Simulation summary

At the PBEsol level, V3Re4Si in Pmmm shows a cell volume per atom of 13.4 Å³ per atom.
According to rev-vdW-DF2, Ta$_{8}$Te$_{3}$ in R$\bar{3}$m has a cell volume per atom of 19.8 Å³ per atom.